Simulation summary

LDA gives selenium(IV) bromide (space group P212121, #19) an electron effective mass m* of 0.40 m_e. RPBE gives Na2LiS3 (space group Amm2) an electron effective mass m* of 0.35 m_e. GGA-PBE predicts that ScGa2Al2N5 (space group R3m, #160) has an electron effective mass m* of 0.23 m_e. GGA-PBEsol predicts that ZrTi3O8 (space group P2/m) (remark: doubtful) has an electron effective mass m* of 0.86 m_e. GFN1-xTB (tight binding) gives Ge5Si11 (space group Pm, #6) (+0.5% isotropic strain within the (001) plane) (remark: doubtful) an electron effective mass m* of 0.47 m_e. LDA predicts that Pb4SSeTe2 (space group Pm, #6) (remark: doubtful) has an electron effective mass m* of 0.23 m_e. GGA-PBEsol predicts that Sc3Ga2N5 (space group C2/m) (-2.25% biaxial strain in the (100) plane, other dimensions held) has an electron effective mass m* of 0.35 m_e. vdW-DF-cx gives LiAsBr4 (space group C2/m, #12) an electron effective mass m* of 0.58 m_e. LDA predicts that B8 baria (-2.4% [1-100] uniaxial strain) (remark: doubtful) has an electron effective mass m* of 0.53 m_e. Experiment gives unstrained BaO (phase not stated) an electron mass of 0.59 m_e (600 K, Hall mobility). r²SCAN predicts that K3Cd2Cl7 (space group I4/mmm, #139) (-2.25% isotropic strain within the (100) plane) has an electron effective mass m* of 0.46 m_e. r²SCAN gives PbFCl-type SrFCl (+1.2% isotropic strain within the (001) plane) an electron effective mass m* of 0.54 m_e. mBJ predicts that Be2InN2Cl (space group P-6m2) (on the lattice of Be2YN2Cl) has an electron effective mass m* of 0.35 m_e. optB88-vdW predicts that Hf2ZrSi3N8 (space group P1, #1) (+1% isotropic strain within the (010) plane) (remark: doubtful) has an electron effective mass m* of 1.05 m_e. GGA-PBEsol predicts that GeSi3 (space group Pmm2) (at 3 GPa) (remark: doubtful: the gap is so narrow that the bands may be inverted) has an electron effective mass m* of 0.32 m_e. rSCAN predicts that Sc6Se2Te7 (space group C2/m, #12) (remark: doubtful) has an electron effective mass m* of 0.54 m_e. LDA predicts that Al5PAs4 (space group R3m, #160) has an electron effective mass m* of 0.37 m_e.